Calculations on a Pca2_1 HfO₂ (010) slab in vacuum (4 cation layers) (polar along c, each face carrying 2 H₂O per 26 Å² surface cell) with HSE06 on r²SCAN+rVV10 geometries (remark: the same calculation in r2SCAN+rVV10 missed its lab check; the bare film is only metastable) yield a ΔE_ads per H₂O vs. the bare slab (exothermic if negative) of -1.632 eV.
With one-shot HSE06 on r²SCAN+rVV10 orbitals and geometries, we obtain for a Pca2_1 Hf₀.₅Zr₀.₅O₂ (101) slab in vacuum (6 cation layers) (polarization along c, alternating Hf and Zr planes, 1 F⁻ adsorbed on the positive surface and as many O replaced by F on the negative surface per 37 Å² cell) (remark: not checked against measurements; the bare film is only metastable) a reaction energy ΔE_r of the bare film with HF, releasing H₂O, per pair of charges placed on the faces (negative if exothermic) of -3.563 eV and a shift in bulk-based ionization potential from the bare-slab value (averaged over both surfaces) of 0.44 eV.
Calculations on a free-standing (010) film of 6 cation layers cut from polar orthorhombic (Pca21) ZrO2 (polar axis c, with 1 H2O taken up on each face per 27 Å² cell) with PBEsol on r²SCAN+rVV10 geometries (remark: the same calculation in r2SCAN+rVV10 missed its lab check; the bare film is only metastable) yield a ΔE_ads per H₂O vs. the bare slab (exothermic if negative) of -1.731 eV.